Simulation summary

α-cristobalite SiO2(101) with 4.9 single silanols per nm², reaction Zr-O-H* + SiMe3(NMe2) → Zr-O-SiMe3* + HNMe2 (next cycle's ligand exchange; following O-H* + ZrCl4 → O-ZrCl3* + HCl and then O-ZrCl3* + H2O → O-ZrCl2(OH)* + HCl and then O-ZrCl2(OH)* + H2O → O-ZrCl(OH)2* + HCl and then O-ZrCl(OH)2* + H2O → O-Zr(OH)3* + HCl; the grafted Zr is bonded to one O and one OH of the surface), 1.63 nm² cell | rev-vdW-DF2//r2SCAN+rVV10 (remark: r2SCAN+rVV10 missed its lab check on barriers; the barrier may be largely the molecule's release from another site) | E_act (adsorbed reactants → TS) 0.44 eV | E_TS relative to the separated reactants -0.41 eV | reverse activation barrier E_a,r with respect to the adsorbed products 0.85 eV | overall activation energy (maximum energy increase from any state to any later state, including desorption) 0.44 eV